First-principles data

reaction Ru(C2H5)Cp(CO)2* + O* → Ru(cyclo[CCHCHCHCH])(C2H5)(CO)2* + OH* on Ru(0001) precovered with 7.5 O per nm², 1.59 nm² cell by rev-vdW-DF2 (remark: this method missed its lab check on clean surfaces' barriers; an adsorbed state may be short-lived) → activation barrier from reactants adsorbed at infinite separation 0.83 eV
reaction Cu(hfac)(cod)* + H* → Cu(cod)* + Hhfac* on Al/Cu-terminated η2-CuAl(001) (axes b < c < a), Hhfac: hexafluoroacetylacetone (enol), cod: 1,5-cyclooctadiene, hfac: hexafluoroacetylacetonate by rev-vdW-DF2 (remark: this method missed its lab check; an adsorbed state has a lower form, perhaps behind a barrier; a lower path, on which other bonds change too, may exist; the path's real top is probably higher; probably too high; only an estimate, as no saddle converged) → activation barrier from reactants adsorbed at infinite separation 1.27 eV
*CH3CH + *O → *CH3C + *OH on Pt(111) by rev-vdW-DF2 (remark: this method missed its lab check; the path may rise further; only an estimate, as no saddle converged) → activation barrier from reactants adsorbed at infinite separation 1.12 eV
reaction Ni(EtCp)2* + H* → Ni(EtCp)* + EtCpH* on Al-terminated Ni2Al3(10-11), EtCpH: 1-ethylcyclopentadiene by rev-vdW-DF2 (remark: this method missed its lab check; the path may rise further; only an estimate, as no saddle converged) → activation barrier from reactants adsorbed at infinite separation 1.04 eV
ScI3* + H* -> ScI2* + HI* on Al/Sc-terminated Al3Sc(111), H precoverage 10.3 per nm², 1.16 nm² cell by RPBE//rev-vdW-DF2 (remark: the path's real top is probably higher; only an estimate, as no saddle converged) → activation barrier from reactants adsorbed at infinite separation 2.12 eV
Me-amd(ads) + O(ads) → CH3NC(CH3)NCH2(ads) + OH(ads) on Cu(111), Me-amd: N,N'-dimethylacetamidinate by RPBE//rev-vdW-DF2 → activation barrier from reactants adsorbed at infinite separation 0.97 eV
reaction H2* + F* → HF* + H* on Si-terminated ZrSi2(021) (axes c < a < b) by RPBE//rev-vdW-DF2 → activation barrier from reactants adsorbed at infinite separation 1.12 eV
elementary step Al(N(CH3)2)2* + Ti(CH3)Cl3* → Al(N(CH3)2)2Cl* + Ti(CH3)Cl2* over Al3Ti(110) with Al termination by r2SCAN+rVV10//rev-vdW-DF2 (remark: the same calculation in rev-vdW-DF2 missed its lab check) → activation barrier from reactants adsorbed at infinite separation 0.71 eV